AK13 predicts that potassium niobate in Pm-3m (uniaxially strained by +3% along [001]) has a median of the optical transition energies of 5.063 eV.